r2SCAN + Landauer transport gives interstitial-site O at the 86° asymmetric boundary joining (8 -9 1 5) and (4 -3 -1 -15) grain surfaces in Ru (hcp) (stability rank 120 (of 143 sites, from the most stable down) by ML interatomic potential, 0.97 solute atoms per nm² of area) (remark: this method missed its lab check on pure metals' clean boundaries; the solute changed the boundary's structure) a specific resistance added to the clean boundary's of 0.040 fΩ m², a specific resistance of 0.854 fΩ m², a mean electron reflection probability (incident from the (8 -9 1 5) grain) of 55.5 %, a mean electron reflection probability (incident from the (4 -3 -1 -15) grain) of 61.2 % and a Landauer conductance per area of 0.6831 ×10¹⁵ S/m².

r2SCAN ΔSCF on r2SCAN+rVV10 geometries gives a C atom (in a molecule with no bond to the surface; bonded to 2 H, O and C) of intact adsorbed SiMe3(OEt) on α-cristobalite SiO2(101) with 4.9 single silanols per nm² (coverage 0.61 per nm²) (remark: not checked against measurements) a core-level C 1s binding-energy shift (relative to C bonded to 2 H, O and C in gaseous SiMe3(OEt)) of 0.04 eV, an initial-state part of the C 1s shift (relative to C bonded to 2 H, O and C in gaseous SiMe3(OEt)) of 0.71 eV and a final-state (screening) part of the C 1s shift (relative to C bonded to 2 H, O and C in gaseous SiMe3(OEt)) of -0.67 eV.

HSE06 on r2SCAN geometries gives a Zn atom (bonded to 4 O; 2.11 Å from the defect) at an O vacancy (charge +2; the missing O was bonded to 1 In, 1 Ga and 2 Zn; nearest metals Ga at 2.0 Å, Zn at 2.1 Å, Zn at 2.2 Å, In at 2.4 Å and Ga at 3.5 Å) in a-InGaZnO₄ (remark: such values missed their lab check; a learned potential made the glass) a quadrupole coupling C_Q of ⁶⁷Zn of 24.2 MHz.

HSE06-D3(BJ) on r2SCAN+rVV10 geometries predicts that 1L PtSe₂ on 1L ZrS₂ in parallel orientation with AbC BcA registry (atomic planes listed from the bottom, A/B/C for anions, layers strained to share one in-plane unit cell) (remark: not checked against measurements) has an electrostatic potential step (vacuum above minus below) of 27.4 mV.

PBEsol ΔSCF on r2SCAN+rVV10 geometries predicts that a Si atom (bonded to 4 C) of intact adsorbed SiMe4 on bare Rh(111) (coverage 1.01 per nm²) (remark: its lab check passed, but had no case like this; the hole is probably overscreened in this small cell) has a core-level Si 2p3/2 binding energy (from the Fermi level, calibrated to one measured line) of 99.78 eV.

r2SCAN ΔSCF on r2SCAN+rVV10 geometries gives a Cl atom (bonded to Si of the surface) of reacted ClF3 (split into Cl (on Si) and 3 × F (on Si)) on bare Si(100), with buckled dimers (p(2×2)) (coverage 0.85 per nm²) (remark: not checked against measurements; other products may be lower) a core-level Cl 2p3/2 binding-energy shift (relative to Cl bonded to 3 F in gaseous ClF3) of -8.82 eV, an initial-state part of the Cl 2p3/2 shift (relative to Cl bonded to 3 F in gaseous ClF3) of -6.07 eV and a final-state (screening) part of the Cl 2p3/2 shift (relative to Cl bonded to 3 F in gaseous ClF3) of -2.75 eV.

B2GP-PLYP-D3(BJ)//ωB97X-D3(BJ) predicts that the gas-phase reaction e + ReO₂Cl → ReO₂ + Cl⁺ + 2e (remark: not checked against measurements) has a thermochemical threshold energy at 0 K of 17.83 eV.

hybrid DFT (HSE06) predicts that a H–B defect pair (Hᵢ–B_Si) in Si₂N₂O (disilicon dinitride oxide) in Cmc2₁, No. 36 (charge +1, spin 1/2, about C1 symmetry, nucleus: N with 1 B at 1.64 Å and 2 Si at 1.80 to 1.82 Å, with the most spin) has an isotropic ¹⁴N hyperfine coupling a of 29.4 MHz, an axial ¹⁴N hyperfine coupling b (A∥ = a + 2b) of 37.0 MHz, a quadrupole coupling eQVzz/h of ¹⁴N of 3.68 MHz, a field-gradient asymmetry η of 0.13, a net spin on the atom (in its Voronoi cell) of 0.770 electrons and a net s spin on the atom (in its PAW sphere) of 0.020 electrons.

r2SCAN ΔSCF on r2SCAN+rVV10 geometries predicts that an F atom (in F4Mo; bonded to Mo, and to Si of the surface) of reacted MoF6 (split into F4Mo (on Co and Si) and 2 × F (on Si)) on CoSi₂(111) (bare, Si-Co-Si termination) (adsorbate coverage of 0.91 per nm²) (remark: not checked against measurements; other products may be lower) has a core-level F 1s binding-energy shift (relative to F bonded to Mo in gaseous MoF6, after adding the adsorbate-free surface's work function) of -2.26 eV, an initial-state part of the F 1s shift (relative to F bonded to Mo in gaseous MoF6, after adding the adsorbate-free surface's work function) of -0.01 eV and a final-state (screening) part of the F 1s shift (relative to F bonded to Mo in gaseous MoF6, after adding the adsorbate-free surface's work function) of -2.25 eV.

DFT (r2SCAN) predicts that interstitial Ag diffusion in diamond-cubic germanium (path: the lowest for long-range travel, charge +1) (remark: this method missed its lab check) has a lowest principal value of the saddle's elastic dipole less the ground state's orientation average (positive if it expands the crystal) of -1.5 eV, a middle principal value of the saddle's elastic dipole less the ground state's orientation average (positive if it expands the crystal) of 3.0 eV and a highest principal value of the saddle's elastic dipole less the ground state's orientation average (positive if it expands the crystal) of 3.0 eV.

r2SCAN-D4/SMD//B3LYP-D4 predicts that the aqueous cleavage of the Si-N bond of Si(NH2)3-NHSiH3 (a cluster model of silicon nitride) by H2O2 (keeping its O-O bond) (3 further explicit waters, etchant at 1 mol/L, associative path) (remark: this method missed its lab check; ωB97M-V's Si-N barriers are far below those from measured etch rates) has a Gibbs energy barrier at 25 °C (largest rise from the reactants or any minimum reached first) of 44.1 kJ/mol and a log10 of the Eyring rate per bond in s⁻¹ (25 °C, 1 mol/L of etchant) of 5.1.

r2SCAN+rVV10 predicts that rutile-type TiO₂ incorporating 1 Be on the Ti sublattice and 1 Be in the interstices per 16 formula units (zero-stress geometry in C2/m, lowest-energy atomic arrangement found, directions of the perfect rutile cell, taking a ≤ b) (remark: not checked against measurements; the rutile cell is partly reconstructed; the rutile cell can't hold a distortion that may lower it) has a lattice constant a of 4.559 Å, a lattice constant b of 4.657 Å, a lattice constant c of 2.932 Å and a volume per formula unit of 31.13 Å³.

ωB97X-D3(BJ) gives gaseous CoHF2⁻ (quartet, anion of: difluorohydridocobalt) a harmonic wavenumber (mode 1 of 6 in ascending order) of 130 cm-1, a harmonic wavenumber (mode 2 of 6 in ascending order) of 200 cm-1, a harmonic wavenumber (mode 3 of 6 in ascending order) of 470 cm-1, a harmonic wavenumber (mode 4 of 6 in ascending order) of 485 cm-1, a harmonic wavenumber (mode 5 of 6 in ascending order) of 530 cm-1 and a harmonic wavenumber (mode 6 of 6 in ascending order) of 1550 cm-1.

PBE0-D3(BJ)//ωB97X-D3(BJ) gives Mg(OAc)(g) + e⁻ → Mg(g) + OAc⁻(g) (remark: not checked against measurements) a thermochemical threshold energy at 0 K of 0.51 eV.

optB88-vdW//r2SCAN+rVV10 gives HfI4 adsorbed on a full inhibitor layer of bis(dimethylamino)dimethylsilane (bound by SiMe2(NMe2)2 + H* → SiC4H12N* + C2H7N; 1.7 per nm²) on amorphous HfO₂ with 6.7 OH per 100 Å² of surface (1.19 nm² of surface per supercell) (remark: not checked against measurements; one patch of a glass that a learned potential made) a molecular adsorption energy (negative if bound) of -0.78 eV.

rev-vdW-DF2 gives the elementary step *Al(CH₃CH(CH₂)CH₃)Cl₂ → *Al(CH₃CH(CH₂)CH₃)Cl + *Cl on NiAl(110) (Al/Ni-terminated) (remark: this method missed its lab check) an activation barrier from the adsorbed reactant of 0.43 eV and an energy of the transition state relative to the gas-phase reactant of -1.34 eV.